First-principles data

Pd2SnSe3 (P-3m1) / HSE06 / mean density of states in a window of roughly ±0.4 eV centred on EF 0.431 states/eV per atom
YNi3Cu2 (P6/mmm), Co substituting for Ni, 1 in 18 / LDA / mean density of states in a window of roughly ±0.4 eV centred on EF 0.800 states/eV per atom / spin polarisation in the vicinity of the Fermi level -5.06 % / total spin magnetic moment of the cell 0.848 μ_B / maximum site-projected spin moment 0.598 μ_B
InGeTe3 (P-31m), sheet, 4-layer / rVV10 (remark: doubtful: the gap is so narrow that the bands may be inverted) / average electron effective mass 0.05 m_e
(100)-oriented SnSeTe surface (C2/m), d_slab = 11.6 Å / HSE06 / calculated energy gap 0.00 eV
Pt-Ni compound Pt5Ni4, (001) film, approximately 8 Å thick, {210} in cubic notation, with iridium replacing the outermost nickel / LDA / work function Φ 5.13 eV
CaIn2Te4 (I422) / PBEsol / average volume per atom 32.6 Å^3/atom
CrWN2 (chromium tungsten nitride) (Cm), Cu(Cr) defect, 1 out of 8 / PBEsol / ΔE_sub 0.96 eV
Hf4FeCu3 (Pmmm), Pd substituting for Cu (next to 4 Cu, 2 Fe and 8 Hf), 1 in 12 / r2SCAN (remark: doubtful: the cells may differ in a second way, such as a distortion that only some of them made, so their differences needn't come from the stated change) / mean density of states in a window of roughly ±0.4 eV centred on EF 0.714 states/eV per atom